Calculated properties

r²SCAN predicts that the (111) surface plane of Nb3W [Fm-3m, #225] has a WF of 3.83 eV. r²SCAN gives the (130) surface plane of Hf4AlC2 [Cmcm, #63] a WF of 3.93 eV. r²SCAN gives the (100) surface plane of W3B2 [P4/mbm, #127] a WF of 4.71 eV. r²SCAN predicts that the (301) surface plane of Zr2Be2Tl [P4/mbm, #127] has a WF of 3.82 eV. r²SCAN gives the (10-13) surface plane of Y2MgZn3 [P-3m1, #164] a WF of 3.61 eV. r²SCAN predicts that the (11-1) surface plane of NiPtSi2 [P21/m, #11] (nonmagnetic calculation) has a WF of 4.90 eV. PBEsol gives the (10-17) surface plane of Ta2Cr2C3 [R-3m, #166] (nonmagnetic calculation) a WF of 3.99 eV. r2SCAN+rVV10 predicts that the (31-2) surface of Sc4SbTe4 [C2/m] has a WF of 4.01 eV. r²SCAN gives the (114) surface plane of V12CrSi3 [Pmmm, #47] a WF of 4.01 eV. r²SCAN gives the (01-18) surface plane of Li2AgGa2 [R-3m, #166] a WF of 3.62 eV. r²SCAN predicts that the (11-20) surface plane of Ag6BiF12 [R-3, #148] has a WF of 6.30 eV. r2SCAN+rVV10 gives the (201) surface plane of BaRhPb [Pnma, #62] a WF of 2.88 eV. r²SCAN predicts that the (100) surface plane of Ca4Ni2RuC5 [C2/m, #12] has a WF of 2.54 eV. r²SCAN gives the (001) surface plane of HfNi2Si3 [I4/mmm, #139] (nonmagnetic calculation) a WF of 5.36 eV. r²SCAN predicts that the (101) surface of CrAl7 [Cmmm] has a WF of 4.11 eV. r²SCAN predicts that the (101) surface of ScCo2Sn2 [Pmmn] has a WF of 4.54 eV. r²SCAN gives the (100) surface plane of Sc12Co6Al [Im-3, #204] a WF of 3.15 eV. r²SCAN predicts that the (100) surface plane of rock salt ScSe [Fm-3m, #225] has a WF of 3.11 eV. r²SCAN predicts that the (110) surface plane of Mg2Ag [I4/mmm, #139] has a WF of 4.05 eV. r²SCAN predicts that the (130) surface plane of Ti4AlN2 [Cmcm, #63] has a WF of 3.82 eV. r²SCAN predicts that the (111) surface of MgRh2Sn [Fm-3m] has a WF of 3.57 eV. r²SCAN predicts that the (101) surface plane of Ni5Pt4 [I4/mmm, #139] has a WF of 4.81 eV. r²SCAN predicts that the (21-31) surface plane of AcIr3Zn2 [P6/mmm, #191] has a WF of 4.00 eV. r²SCAN predicts that the (102) surface plane of Pd5InP [P4/mmm, #123] has a WF of 4.44 eV.